DFT results

We ran MACE-MPA-0 (machine-learned potential) on the (001) surface of Al4GeO8 (space group C2/m) (7.6 Å film) and found that its surface energy per unit area is 1.14 J/m2.

We ran PET-OMat-S (machine-learned potential) on the Ge₂BiSbTe₅(010) surface (space group Cm, #8) (film thickness 6.2 Å) and found that its surface energy per unit area is 0.05 J/m2.

We ran DFT-PBEsol on the (100) facet of TaAs₂ (tantalum diarsenide) (space group C2/m, #12) (film thickness 8.1 Å) and found that its surface energy per unit area is 1.70 J/m2.

When the BaHgPb(001) surface (space group C2/m, #12) (film thickness 18.3 Å) is calculated with PET-OMAD-S (machine-learned potential), the surface energy per unit area is 0.38 J/m2.

When the (110) facet of bunsenite (nickelous oxide) (film thickness 7.4 Å) is calculated with DFT-PBE (remark: not the ground state; doubtful), the surface energy per unit area is 0.72 J/m2.

We ran DFT-PBEsol on the LiBi₂(010) surface (space group Cmcm, #63) (film thickness 7.6 Å) and found that its surface energy per unit area is 0.48 J/m2.

When the (100) surface of FeCoB2 (space group Pmn21) (6.0 Å film) is calculated with MACE-MPA-0 (machine-learned potential), the surface energy per unit area is 2.69 J/m2.

When the quartz-type germanium(IV) oxide(0001) surface (film thickness 7.6 Å) is calculated with DFT-r2SCAN (remark: doubtful: it includes the strain energy of another functional's geometry), the surface energy per unit area is 1.00 J/m2.

When the (100) surface of HfO2 (space group P42/nmc) (3.5 Å film) is calculated with PBE+rVV10L (remark: doubtful: it includes the strain energy of another functional's geometry), the surface energy per unit area is 1.10 J/m2.

When the (11-20) surface of Ga2NP (space group P3m1) (3.6 Å film) is calculated with PET-OMAD-S (machine-learned potential), the surface energy per unit area is 0.41 J/m2.

We ran DFT-PBEsol on the (110) surface of rock-salt CsF (space group Fm-3m) (8.4 Å film) and found that its surface energy per unit area is 0.25 J/m2.

We ran DFT-PBEsol on the Ca₃BN₃(110) surface (space group P4/mmm, #123) (film thickness 7.5 Å) and found that its surface energy per unit area is 0.66 J/m2.

We ran optB86b-vdW on the AuCu₃O₂(0001) surface (space group R3̄m, #166) (film thickness 11.6 Å) (remark: doubtful: it includes the strain energy of another functional's geometry) and found that its surface energy per unit area is 0.62 J/m2.

We ran WC on the Ba₂Ni₅Ge₄(100) surface (space group C2/m, #12) (film thickness 10.8 Å) (remark: doubtful: it includes the strain energy of another functional's geometry) and found that its surface energy per unit area is 1.20 J/m2.

When the (11-20) surface of WCr2P3 (space group P-6m2) (7.8 Å film) is calculated with DFT-PBEsol (remark: doubtful), the surface energy per unit area is 2.77 J/m2.

We ran DFT-PBE on the NaO₃Br(001) surface (space group P2₁3, #198) (film thickness 10.0 Å) (remark: doubtful: it includes the strain energy of another functional's geometry) and found that its surface energy per unit area is 0.23 J/m2.

When the ZnSnTe₃(112̄0) surface (space group R3m, #160) (film thickness 8.4 Å) is calculated with DFT-PBEsol, the surface energy per unit area is 0.20 J/m2.

When the (11-20) surface of In4AlP3As2 (space group R3m) (6.2 Å film) is calculated with DFT (LDA), the surface energy per unit area is 0.77 J/m2.

We ran PET-MAD-S 1.6 (machine-learned potential) on the rock-salt scandium monobismuthide(001) surface (space group Fm3̄m, #225) (film thickness 14.9 Å) and found that its surface energy per unit area is 0.53 J/m2.

When the Ni₂PdSb₄(001) surface (space group C2/m, #12) (film thickness 5.3 Å) is calculated with PET-OMat-S (machine-learned potential), the surface energy per unit area is 0.28 J/m2.

We ran MACE-MPA-0 (machine-learned potential) on the TiNbSi₄(110) surface (space group F222, #22) (film thickness 4.1 Å) and found that its surface energy per unit area is 1.87 J/m2.

We ran DFT-PBEsol on the (010) surface of Ta3CN2 (space group Ama2) (4.5 Å film) (remark: doubtful: it includes the strain energy of another functional's geometry) and found that its surface energy per unit area is 3.87 J/m2.

When the ScAlPAs(100) surface (space group Pmn2₁, #31) (film thickness 6.1 Å) is calculated with DFT-PBE, the surface energy per unit area is 0.67 J/m2.

We ran SevenNet-0 (machine-learned potential) on the rutile molybdenum(IV) oxide(100) surface (space group P4₂/mnm, #136) (film thickness 4.7 Å) and found that its surface energy per unit area is 1.15 J/m2.

We ran DFT (LDA) on the CoNiSi₂(110) surface (space group Pmm2, #25) (film thickness 6.6 Å) (remark: doubtful: it includes the strain energy of another functional's geometry) and found that its surface energy per unit area is 1.62 J/m2.

When the PdPtSbSn(112̄0) surface (space group P3m1, #156) (film thickness 6.2 Å) is calculated with DFT-PBE (remark: doubtful: it includes the strain energy of another functional's geometry), the surface energy per unit area is 0.89 J/m2.

When the (001) facet of AlTaO₄ (aluminum orthotantalate) (space group C2/m, #12) (film thickness 12.3 Å) is calculated with DFT-PBEsol, the surface energy per unit area is 0.90 J/m2.

We ran PET-OMat-S (machine-learned potential) on the FeB-type titanium monosilicide(100) surface (film thickness 9.8 Å) and found that its surface energy per unit area is 2.27 J/m2.

When the (11-20) surface of NaNbO3 (space group R3c) (5.4 Å film) is calculated with DFT (LDA), the surface energy per unit area is 0.97 J/m2.

We ran DFT-PBE on the half-Heusler LuPtBi(110) surface (film thickness 11.5 Å) (remark: doubtful: it includes the strain energy of another functional's geometry) and found that its surface energy per unit area is 0.96 J/m2.

When the rutile-type ruthenia(001) surface (film thickness 6.2 Å) is calculated with DFT-PBE (remark: doubtful: it includes the strain energy of another functional's geometry), the surface energy per unit area is 1.77 J/m2.

We ran EAM (force field) on the TiW₄(100) surface (space group C2/m, #12) (film thickness 19.2 Å) and found that its surface energy per unit area is 3.16 J/m2.